Computed values

[LAK on r²SCAN geometries] In2O3 in the amorphous state, O atom (bonded to 4 In; 3.04 Å from the defect) at interstitial H (charge -1; as H on metal; nearest metals In at 1.9 Å, In at 2.0 Å, In at 2.8 Å, In at 2.8 Å and In at 3.1 Å) (remark: such values missed their lab check; a learned potential made the glass; usually not the lowest form at this charge; includes a lasting rearrangement of the glass): C_Q(¹⁷O) = -2.11 MHz